Calculated properties

## ordered Sn$_{0.5}$Si$_{0.3}$Ge$_{0.2}$ (R3m)
AM05+SOC results
remark: doubtful: it includes the strain energy of another functional's geometry
alloy formation enthalpy from the R3m parent compounds SnGe and SnSi: 10.29 meV atom⁻¹